α-quartz SiO2 (P3221), Al on Si's site next to interstitial Na, charge +1, spin 1/2, about C1 symmetry, nucleus: Si with 4 O at 1.59 to 1.68 Å, 1.68 Å from the atom with the most spin by HSE06 (remark: HSE06, which gave the structure, may spread the hole too far; the isotropic part lacks core polarization) => ²⁹Si isotropic hyperfine coupling constant 24.4 MHz, ²⁹Si anisotropic hyperfine parameter b (with A∥ = a + 2b) -0.65 MHz
4H-silicon carbide (P6<sub>3</sub>mc), Mo interstitial defect (Mo<sub>i</sub>), 4H polytype, charge +2, spin 1, about Cs symmetry, nucleus: Si with 4 C at 1.77 to 2.07 Å and 1 Mo at 2.20 Å, 2.2 Å from the atom with the most spin by HSE06 (remark: the ground state is unsure; the isotropic part lacks core polarization) => ²⁹Si isotropic hyperfine coupling constant 12.4 MHz, ²⁹Si anisotropic hyperfine parameter b (with A∥ = a + 2b) -0.77 MHz
β-silicon nitride (P6<sub>3</sub>/m), C–Ti defect pair (C<sub>Si</sub>–Ti<sub>Si</sub>), charge -1, spin 1/2, about Cs symmetry, nucleus: Si with 4 N at 1.67 to 1.75 Å, 3.01 Å from the atom with the most spin, mean of 2 alike by PBEsol on HSE06 geometries (remark: the isotropic part lacks core polarization) => ²⁹Si isotropic hyperfine coupling constant -26.8 MHz, ²⁹Si anisotropic hyperfine parameter b (with A∥ = a + 2b) -1.75 MHz
silicon, Mg interstitial defect (Mg<sub>i</sub>), charge +1, spin 1/2, about Td symmetry, nucleus: Si with 4 Si at 2.34 to 2.44 Å and 1 Mg at 2.50 Å, 2.5 Å from the atom with the most spin, mean of 4 alike by DD-PBE0 on HSE06 geometries (remark: probably depends on the cell's size; sensitive to the k-mesh; the isotropic part lacks core polarization) => ²⁹Si isotropic hyperfine coupling constant -32.5 MHz, ²⁹Si anisotropic hyperfine parameter b (with A∥ = a + 2b) 0.30 MHz
zinc-blende SiGe (F-43m), Ag on Si's site, an ordered alloy, charge +1, spin 1, about Cs symmetry, nucleus: Si with 4 Ge at 2.40 Å, 5.97 Å from the atom with the most spin, mean of 4 alike by r²SCAN on HSE06 geometries (remark: the isotropic part lacks core polarization) => ²⁹Si isotropic hyperfine coupling constant -5.06 MHz, ²⁹Si anisotropic hyperfine parameter b (with A∥ = a + 2b) -1.29 MHz
sinoite (disilicon dinitride oxide), N–N defect pair (N<sub>O</sub>–N<sub>O</sub>), charge -1, spin 1/2, about Cs symmetry, nucleus: Si with 1 O at 1.62 Å and 3 N at 1.72 Å, 4.17 Å from the atom with the most spin, mean of 2 alike by r²SCAN on HSE06 geometries (remark: this charge is never the stable one; the isotropic part lacks core polarization) => ²⁹Si isotropic hyperfine coupling constant -5.09 MHz, ²⁹Si anisotropic hyperfine parameter b (with A∥ = a + 2b) -0.69 MHz
hafnon (hafnium orthosilicate), P–vacancy defect pair (P<sub>Si</sub>–V<sub>Si</sub>), charge 0, spin 1/2, about C1 symmetry, nucleus: Si with 4 O at 1.62 to 1.63 Å, 2.9 Å from the atom with the most spin by PBEsol on HSE06 geometries (remark: the isotropic part lacks core polarization) => ²⁹Si isotropic hyperfine coupling constant -0.07 MHz, ²⁹Si anisotropic hyperfine parameter b (with A∥ = a + 2b) -0.47 MHz
polar orthorhombic hafnia (Pca2<sub>1</sub>), C–Si defect pair (C<sub>O</sub>–Si<sub>Hf</sub>), charge +1, spin 1/2, on the O site with 4 Hf at a mean 2.18 Å, about C1 symmetry, nucleus: Si with 3 O at 1.66 to 1.68 Å and 1 C at 1.85 Å, part of the defect, 1.85 Å from the atom with the most spin by r²SCAN on HSE06 geometries (remark: the electron may be partly the host's own; the isotropic part lacks core polarization) => ²⁹Si isotropic hyperfine coupling constant 37.0 MHz, ²⁹Si anisotropic hyperfine parameter b (with A∥ = a + 2b) -2.88 MHz